Compound	Symmetry	Case	Theory	Remark	Result
InGaS3	Cmc21	-	DD-RSH-CAM with spin-orbit coupling	-	theoretical excess of the least direct gap over the band gap by DD-RSH-CAM 0.14 eV
(001) Hf4InN2 surface	Cmcm	-	DFT (r2SCAN)	-	surface energy 1.7 J/m²
Zr2BTe	P6_3/mmc	-	DFT (r2SCAN)	-	density 6.86 g/cm³; energy above competing phases 8 meV/atom; cohesive energy 5.90 eV/atom; states at Fermi level 0.53 per eV per atom
Zr30PtSn18Si5	R-3m	-	DFT (r2SCAN)	-	net moment 0.0 μB per atom
NiSc7Br12	R-3	-	r2SCAN+rVV10	-	shear modulus 22 GPa; Young's modulus 54 GPa
Rh3AuZn4	Pmmm	-	RPBE	−0.62 eV on another face	adsorption energy of H less that of OH by RPBE -0.87 eV
Mg3TeO6	R-3	-	hybrid DFT (HSE06)	-	theoretical band gap 5.1 eV
Ga3SiCN3	Pm	Cr substituting for Ga (Cr_Ga)	the study of a defect (r2SCAN, against HSE06's band edges)	-	defect's formation energy in mid-gap, under the growth that favours it 1.64 eV
(01-18) Ti4C3N surface	R-3m	-	DFT (r2SCAN)	-	adsorption energy of F by r2SCAN -1.113 eV
SiF4	I-43m	(100) surface	r2SCAN+rVV10	-	surface energy 0.1 J/m²
HgTl6	R-3	-	r2SCAN+rVV10	-	shear modulus 5 GPa; Young's modulus 15 GPa
HfZr3N	Pmn2_1	neutral N monovacancy (V_N)	DFT (r2SCAN)	-	change of the net moment by a vacancy 0.00 μB
(001) chalcopyrite MgSnAs2 surface	-	-	DFT (r2SCAN)	-	surface energy 0.8 J/m²
YIrSn	Pnma	(210) surface	the study of adsorption in HSE06 (starting from r2SCAN's structures)	-	adsorption energy of O by HSE06 -1.03 eV; adsorption energy of C by HSE06 3.20 eV; adsorption energy of C less that of O by HSE06 4.235 eV
(010) Ac3P2S surface	Immm	-	DFT (r2SCAN)	-	work function 2.3 eV
SrCu2GeS4	I-42m	-	DFT (r2SCAN)	-	surface energy of the lowest termination of (001) 0.311 J/m²